compound	theory	remark	differential adsorption energy of atomic oxygen at the coverage reached [eV]	average oxygen chemisorption energy [eV]
oxygen on Nb(110), after 30 L of O2 at 400 K	the mean of r2SCAN and BEEF-vdW	a bulk oxide is more stable	-3.55	-4.42